Calculated properties

luzonite Ga0.75Al0.25As was studied in r2SCAN, where its binding energy of a hydrogen-like donor equals 6.9 meV, its orbital radius of a hydrogen-like donor equals 82.8 Å and its static permittivity that screens a point charge equals 12.6.
Within r²SCAN+rVV10, CsPt2Se3 [R-3m, No. 166] is found to have a binding energy of a hydrogen-like donor of 69.9 meV, an orbital radius of a hydrogen-like donor of 10.8 Å and a static permittivity that screens a point charge of 9.8.
Within r2SCAN, Li2ZnSiS4 [I-4, No. 82] is found to have a binding energy of a hydrogen-like donor of 159.7 meV, an orbital radius of a hydrogen-like donor of 6.47 Å and a static permittivity that screens a point charge of 7.1.
Within r²SCAN+rVV10, Y2ZnS4 [Pnma] is found to have a binding energy of a hydrogen-like donor of 90.2 meV, an orbital radius of a hydrogen-like donor of 6.28 Å and a static permittivity that screens a point charge of 12.8.
Within r²SCAN+rVV10, Cu2SiTe3 [Cc, No. 9] is found to have a binding energy of a hydrogen-like donor of 16.7 meV, an orbital radius of a hydrogen-like donor of 27.5 Å and a static permittivity that screens a point charge of 15.6.
Ca2GeO4 [Pnma] was studied in r2SCAN, where its binding energy of a hydrogen-like donor equals 147.6 meV, its orbital radius of a hydrogen-like donor equals 6.47 Å and its static permittivity that screens a point charge equals 7.8.
Within r2SCAN, Ga2GeO5 [Cmcm] is found to have a binding energy of a hydrogen-like donor of 20.4 meV, an orbital radius of a hydrogen-like donor of 22.5 Å and a static permittivity that screens a point charge of 15.9.
Sc4In2O9 [P-3c1, No. 165] was studied in r2SCAN, where its binding energy of a hydrogen-like donor equals 35.0 meV, its orbital radius of a hydrogen-like donor equals 12.5 Å and its static permittivity that screens a point charge equals 16.3.
Within r2SCAN, zincblende InP is found to have a binding energy of a hydrogen-like donor of 6.5 meV, an orbital radius of a hydrogen-like donor of 86.8 Å and a static permittivity that screens a point charge of 12.7.
BeTe [F-43m, No. 216] was studied in r²SCAN+rVV10, where its binding energy of a hydrogen-like donor equals 91.4 meV, its orbital radius of a hydrogen-like donor equals 9.4 Å and its static permittivity that screens a point charge equals 8.1.
ZnAlAsSe [Pmm2, No. 25] was studied in r2SCAN, where its binding energy of a hydrogen-like donor equals 24.4 meV, its orbital radius of a hydrogen-like donor equals 28.7 Å and its static permittivity that screens a point charge equals 10.3.
Within r2SCAN, Cu2ZnSiTeSe3 [Cm, No. 8] is found to have a binding energy of a hydrogen-like donor of 13.1 meV, an orbital radius of a hydrogen-like donor of 48.2 Å and a static permittivity that screens a point charge of 11.4.
Ga2TeSe2 [I41md] was studied in r²SCAN+rVV10, where its binding energy of a hydrogen-like donor equals 70.3 meV, its orbital radius of a hydrogen-like donor equals 11.6 Å and its static permittivity that screens a point charge equals 8.9.
MgGa2GeN4 [I-42m, No. 121] was studied in r2SCAN, where its binding energy of a hydrogen-like donor equals 35.4 meV, its orbital radius of a hydrogen-like donor equals 21.7 Å and its static permittivity that screens a point charge equals 9.4.
K2ZnGeS4 [I-4, No. 82] was studied in r2SCAN, where its binding energy of a hydrogen-like donor equals 97.7 meV, its orbital radius of a hydrogen-like donor equals 8.4 Å and its static permittivity that screens a point charge equals 9.3.
Within r2SCAN, ordered Mg0.4Cd0.2Zn0.4S [P1, No. 1] is found to have a binding energy of a hydrogen-like donor of 62.8 meV, an orbital radius of a hydrogen-like donor of 15.0 Å and a static permittivity that screens a point charge of 7.7.
Within r²SCAN+rVV10, Ga2SiI8 [C2/m] is found to have a binding energy of a hydrogen-like donor of 154.62 meV, an orbital radius of a hydrogen-like donor of 5.7 Å and a static permittivity that screens a point charge of 8.8.
Within r²SCAN+rVV10, CsYZnS3 [Cmcm, No. 63] is found to have a binding energy of a hydrogen-like donor of 176.52 meV, an orbital radius of a hydrogen-like donor of 4.5 Å and a static permittivity that screens a point charge of 9.6.
Within r2SCAN, MgHfN2 [I4_1/amd, No. 141] is found to have a binding energy of a hydrogen-like donor of 2.9 meV, an orbital radius of a hydrogen-like donor of 56.4 Å and a static permittivity that screens a point charge of 42.8.
ordered Mg0.6Hg0.4Se [Cmc2_1, No. 36] was studied in r²SCAN+rVV10, where its binding energy of a hydrogen-like donor equals 24.4 meV, its orbital radius of a hydrogen-like donor equals 28.2 Å and its static permittivity that screens a point charge equals 10.5.
CaBi4O9 [P2/c, No. 13] was studied in r2SCAN, where its binding energy of a hydrogen-like donor equals 49.2 meV, its orbital radius of a hydrogen-like donor equals 5.7 Å and its static permittivity that screens a point charge equals 25.7.
CaRhAgH6 [F-43m] was studied in r2SCAN, where its binding energy of a hydrogen-like donor equals 92.44 meV, its orbital radius of a hydrogen-like donor equals 7.5 Å and its static permittivity that screens a point charge equals 10.7.